Calculated properties

A (10-10)-oriented surface of Au2Pt7 (space group P-31m) (8.4 Å film) was studied in TM, where its work function φ equals 5.26 eV. Within DFT (PBEsol), a (110)-oriented surface of MoNb5 (space group P4/mmm) (4.6 Å film) is found to have a work function φ of 4.48 eV.